antiperovskite MgNi$_{3}$C | r²SCAN | strongest Raman line efficiency 0 ×10⁻⁹ per cm per sr | total Raman efficiency 0 ×10⁻⁹ per cm per sr
B2 ErCd | r²SCAN | strongest Raman line efficiency 0 ×10⁻⁹ per cm per sr | total Raman efficiency 0 ×10⁻⁹ per cm per sr
cubic Cr$_{3}$IrN [No. 221] | r²SCAN | strongest Raman line efficiency 0 ×10⁻⁹ per cm per sr | total Raman efficiency 0 ×10⁻⁹ per cm per sr
B2 MgPd | r²SCAN | strongest Raman line efficiency 0 ×10⁻⁹ per cm per sr | total Raman efficiency 0 ×10⁻⁹ per cm per sr
B2 YZn [Pm-3m] | r²SCAN | strongest Raman line efficiency 0 ×10⁻⁹ per cm per sr | total Raman efficiency 0 ×10⁻⁹ per cm per sr
YbIn [Pm-3m] | r²SCAN | strongest Raman line efficiency 0 ×10⁻⁹ per cm per sr | total Raman efficiency 0 ×10⁻⁹ per cm per sr
antiperovskite Sr$_{3}$SbN | r2SCAN+rVV10 and r2SCAN | strongest Raman line efficiency 0 ×10⁻⁹ per cm per sr | total Raman efficiency 0 ×10⁻⁹ per cm per sr | mean electronic permittivity 8.24
cubic HfIr$_{3}$ [No. 221] | r²SCAN | strongest Raman line efficiency 0 ×10⁻⁹ per cm per sr | total Raman efficiency 0 ×10⁻⁹ per cm per sr